DFT results

compound, system, functional, remark, result
T-phase (P42/nmc) HfO2 (112) film with 8 layers of metal ions and vacuum on both sides, "3.6 × 3.6 × 5.2 Å cell setting, -1.5% equibiaxial strain, adsorbate-free", HSE06 on r²SCAN+rVV10 geometries, not checked against measurements; it may have no barrier to the lower form; only metastable, "surface energy per unit area (mean of both faces, relative to the equally strained crystal) 1.60 J/m2; energy relative to the unstrained bulk monoclinic (P21/c) phase 610.7 meV per cation; magnitude of the vacuum-level step across the film 0.00 eV"
a free-standing (-101) film of 8 cation layers cut from monoclinic (P21/c) ZrO2, "at -1.5% biaxial strain, bare", PBEsol on r²SCAN+rVV10 geometries, not checked against measurements, "surface energy per unit area (mean of both faces, relative to the equally strained crystal) 1.38 J/m2; energy relative to the unstrained bulk monoclinic (P21/c) phase 376.8 meV per cation; total energy of the uncleaved crystal at matching strain relative to that of undeformed monoclinic bulk (space group P21/c) 6.5 meV per cation; magnitude of the vacuum-level step across the film 0.00 eV"
a free-standing (110) film of 4 cation layers cut from monoclinic (P21/c) Hf0.5Zr0.5O2, "Hf and Zr in alternate planes, bare", one-shot HSE06 on r²SCAN+rVV10 orbitals and geometries, not checked against measurements, "surface energy per unit area (mean of both faces) 1.38 J/m2; E_rel (reference: bulk monoclinic P21/c) 820.2 meV per cation; relative energy of the parent bulk polymorph, referenced to bulk monoclinic P21/c 0.1 meV per cation"